| formula | space group | functional | result |
|---|---|---|---|
| Ba2Au4Ga3Bi | P-4m2 | r²SCAN | average QTAIM charge of Ba 1.34 e; average QTAIM charge of Au -0.92 e; average QTAIM charge of Ga 0.33 e; average QTAIM charge of Bi 0.00 e |
| FeAmTeO6 | P-31c | r2SCAN+U | average QTAIM charge of Fe 1.93 e; average QTAIM charge of Am 2.26 e; average QTAIM charge of Te 3.43 e; average QTAIM charge of O -1.27 e |
| Ba6Mg5Zn | Cmmm | r²SCAN | average QTAIM charge of Ba 0.92 e; average QTAIM charge of Mg -0.86 e; average QTAIM charge of Zn -1.21 e |
| Y3MgFe8 | R3m | r²SCAN | average QTAIM charge of Y 1.42 e; average QTAIM charge of Mg 1.49 e; average QTAIM charge of Fe -0.72 e |
| TlAuZrTe3 | P21/m | r2SCAN+rVV10 | average QTAIM charge of Tl 0.50 e; average QTAIM charge of Au -0.37 e; average QTAIM charge of Zr 1.78 e; average QTAIM charge of Te -0.64 e |
| Hg2CdF8 | P-1 | r2SCAN+rVV10 | average QTAIM charge of Hg 1.64 e; average QTAIM charge of Cd 1.57 e; average QTAIM charge of F -0.61 e |
| Tl2Ni2TeO6 | C2/m | r2SCAN+U | average QTAIM charge of Tl 0.76 e; average QTAIM charge of Ni 1.31 e; average QTAIM charge of Te 3.31 e; average QTAIM charge of O -1.24 e |
| SmCo4B | P6/mmm | r²SCAN | average QTAIM charge of Sm 1.47 e; average QTAIM charge of Co -0.24 e; average QTAIM charge of B -0.52 e |
| AgHgI | Pm | r2SCAN+rVV10 | average QTAIM charge of Ag 0.33 e; average QTAIM charge of Hg 0.01 e; average QTAIM charge of I -0.34 e |
| V6Mn5Ru | Immm | r²SCAN | average QTAIM charge of V 0.68 e; average QTAIM charge of Mn -0.51 e; average QTAIM charge of Ru -1.56 e |
| MnIrZn4 | Cmcm | r²SCAN | average QTAIM charge of Mn 0.69 e; average QTAIM charge of Ir -1.19 e; average QTAIM charge of Zn 0.13 e |
| BaMg6Tl2 | P4/mmm | r²SCAN | average QTAIM charge of Ba 1.24 e; average QTAIM charge of Mg 0.49 e; average QTAIM charge of Tl -2.09 e |
| CsAt2F | P4/mmm | r2SCAN+rVV10 | average QTAIM charge of Cs 0.86 e; average QTAIM charge of At -0.02 e; average QTAIM charge of F -0.82 e |
| SrNiIn6 | P4/mmm | r²SCAN | average QTAIM charge of Sr 1.37 e; average QTAIM charge of Ni -0.54 e; average QTAIM charge of In -0.14 e |
| NaLiSn2S4 | Fmm2 | r²SCAN | average QTAIM charge of Na 0.86 e; average QTAIM charge of Li 0.89 e; average QTAIM charge of Sn 1.27 e; average QTAIM charge of S -1.07 e |
| FeAl2O4 | I41/amd | r2SCAN+U | average QTAIM charge of Fe 1.43 e; average QTAIM charge of Al 2.58 e; average QTAIM charge of O -1.65 e |
| BaP3NO11 | P21/c | r²SCAN | average QTAIM charge of Ba 1.74 e; average QTAIM charge of P 3.85 e; average QTAIM charge of N 0.93 e; average QTAIM charge of O -1.29 e |
| Cu2CdGeS4 | I-42m | r²SCAN | average QTAIM charge of Cu 0.54 e; average QTAIM charge of Cd 0.94 e; average QTAIM charge of Ge 1.36 e; average QTAIM charge of S -0.84 e |
| Co3Ni2Ir4 | C2/m | r²SCAN | average QTAIM charge of Co 0.42 e; average QTAIM charge of Ni 0.11 e; average QTAIM charge of Ir -0.37 e |
| SrCa3Pd | Pmn21 | r2SCAN+rVV10 | average QTAIM charge of Sr 0.96 e; average QTAIM charge of Ca 0.69 e; average QTAIM charge of Pd -3.02 e |
| Nb5GaSi2 | I4/mcm | r²SCAN | average QTAIM charge of Nb 0.71 e; average QTAIM charge of Ga -1.09 e; average QTAIM charge of Si -1.22 e |
| Y7Co4InGe12 | P4/m | r²SCAN | average QTAIM charge of Y 1.63 e; average QTAIM charge of Co -0.51 e; average QTAIM charge of In -0.55 e; average QTAIM charge of Ge -0.73 e |
| Ba3InGa2O8 | C2/m | r²SCAN | average QTAIM charge of Ba 1.59 e; average QTAIM charge of In 2.00 e; average QTAIM charge of Ga 1.87 e; average QTAIM charge of O -1.31 e |
| Y3CrC3 | Cmcm | r²SCAN | average QTAIM charge of Y 1.74 e; average QTAIM charge of Cr 0.62 e; average QTAIM charge of C -1.94 e |